DFT results

At the DFT (PBEsol) level, a slab model of the (112̄0) surface of CuFeSb (thickness ≈ 8 Å, Pd substituted for the outermost Cu) shows a work function of 4.5 eV. According to r²SCAN+D4, BaBi₂F₁₂ [P1̄, triclinic] has a m_e* of 0.96 m_0. According to r2SCAN meta-GGA, SnSi7C8 [C2] has an a of 9.912 Å, a cell parameter along the b axis of 4.443 Å and a c of 8.879 Å. According to r2SCAN meta-GGA, MgCd3HgSeTe4 [Cm] has an enthalpy of formation of -0.6 eV per atom. At the HSE06 hybrid DFT level, Ru₃Pt₅Al₈ [Pm3̄m, cubic] (remark: doubtful) shows an average DOS within approximately ±0.4 eV of the Fermi level of 0.248 states/eV per atom. At the r2SCAN meta-GGA level, I replacing At (I_At) in Fr₂ThAt₆ [Fm3̄m, cubic] (sublattice concentration 1/24) shows a ΔE_sub of -0.2 eV. At the DFT (PBEsol) level, GdFe2B2 [I4/mmm] shows an average DOS within approximately ±0.2 eV of the Fermi level of 0.832 states/eV per atom, a spin polarization around the Fermi energy of -45.49 % and a largest local magnetic moment (spin contribution) of 6.988 μ_B. At the DFT (PBEsol) level, the (100) facet of SrScHfPt₂ [I4̄m2, tetragonal] (4.5 Å thick) shows a work function of 3.1 eV. According to DFT (PBEsol), Zr replacing Nb (Zr_Nb) in SrNbIr₂Al [I4̄m2, tetragonal] (sublattice concentration 1/5) has an average DOS within approximately ±0.4 eV of the Fermi level of 0.750 states/eV per atom. According to SevenNet-l3i5 (machine-learned potential), Ba₃SrTa₂O₉ [P3̄m1, trigonal] has an elastic stiffness coefficient c44 of 55.55 GPa, a polycrystalline Poisson's ratio ν (Hill average) of 0.255, a polycrystalline longitudinal sound velocity of 4.730 km/s, a v_t (polycrystal) of 2.714 km/s and an elastic-constant Debye temperature T_D of 355.3 K. According to DFT (PBEsol), Au replacing Ag (Au_Ag) in AgTaCl₆ [R3̄, rhombohedral] (sublattice concentration 1/4) has a ΔE_sub of 1.3 eV. According to HSE06 hybrid DFT, the (11-20) surface of Y2SSeH2 [P-3m1] (9.4 Å film) has a specific surface energy of 1.1 J/m^2.